Simulation summary

Al3 Co3 Mo1 Ti1 (R-3m) by MACE-MPA-0 (machine-learned potential) -> B_0 146 GPa
Au1 Mn1 (Pm-3m) by GGA-PBEsol (remark: not the ground state) -> B_0 138 GPa
Mg3 Pt1 Se2 Te2 (Pmmm) by GGA-PBEsol -> B_0 64 GPa
As3 In4 P1 (I-42m) by GFN1-xTB (tight binding) -> B_0 56 GPa
cubic perovskite BTO by GGA-PBEsol -> B_0 180 GPa [observed: bulk modulus = 200 GPa (cubic perovskite)]
Al1 Ga5 N6 (Pm) by PET-OMat-S (machine-learned potential) -> B_0 170 GPa
Fe1 O2 Pb1 (P4/mmm) by MACE-MPA-0 (machine-learned potential) (remark: doubtful: it relaxed to a cell whose proportions differ from the given one's by over 8%) -> B_0 119 GPa
C3 In1 V4 (P6₃/mmc) by PET-OMAD-S (machine-learned potential) -> B_0 200 GPa
Co2 Pd1 Pt1 Si4 (Pm) by MACE-MPA-0 (machine-learned potential) -> B_0 182 GPa
Co1 Li2 O4 Ti1 (P1), ordered variant in P1 by rigid-ion Morse (force field) (remark: not the ground state) -> B_0 130 GPa
Ga6 Nb1 Ta1 (P4/mmm) by GGA-PBEsol -> B_0 143 GPa
Nb1 P3 Ta1 W1 (Cm) by PET-OMAD-S (machine-learned potential) -> B_0 204 GPa
Lu2CaS4 (Fd-3m) by GGA-PBE -> B_0 61 GPa
rock-salt titanium monocarbide (Fm-3m) by GGA-PBE -> B_0 254 GPa [observed: bulk modulus = 242 GPa (rock-salt)]
Cd4 S2 Te3 Zn1 (R3m) by PET-OMat-S (machine-learned potential) -> B_0 41 GPa
ScIrSi3 (I4mm) by GGA-PBEsol -> B_0 139 GPa
N4 Nb3 Ta1 (C2), C2 ordering, 44% unlike pairs by PET-OMat-S (machine-learned potential) -> B_0 325 GPa
alpha-tin (Fd-3m) by PET-OMat-S (machine-learned potential) -> B_0 34 GPa [observed: bulk modulus = 42.5 GPa (semiconducting form)]
Al3 As2 Sb1 (P3m1) by r²SCAN -> B_0 67 GPa
Au1 Ni1 O2 (P-4m2) by PET-OMat-S (machine-learned potential) -> B_0 100 GPa
rutile hafnia by MACE-MPA-0 (machine-learned potential) -> B_0 211 GPa [observed: HfO2 (PbCl2 type, Pnma): bulk modulus = 340 GPa]
Ni1 Pd1 (P-6m2) by GGA-PBEsol -> B_0 206 GPa
TiSi5N8 (I-4) by GFN1-xTB (tight binding) -> B_0 200 GPa
γ-molybdenum monocarbide (P-6m2) by MACE-MPA-0 (machine-learned potential) -> B_0 366 GPa
Al3 Ga2 N6 Sc1 (P3m1) by r²SCAN -> B_0 191 GPa
B3 aluminium phosphide by GGA-PBE -> B_0 82 GPa [observed: bulk modulus = 95 GPa]
Li5 Na1 P2 (P3m1) by GGA-PBEsol -> B_0 37 GPa
titanium orthosilicate (Cmmm) by GGA-PBEsol -> B_0 257 GPa
Ba1 Nb3 O9 Sr2 (P4/mmm) by MACE-MPA-0 (machine-learned potential) -> B_0 166 GPa
C4 Nb1 Ta1 V2 (C2/m) by PET-OMat-S (machine-learned potential) -> B_0 281 GPa
Fe4 Si3 Sn1 (R3) by MACE-MPA-0 (machine-learned potential) -> B_0 152 GPa
In2GaP2As (P3m1), on the lattice of In2GaP2Sb by r²SCAN -> B_0 49 GPa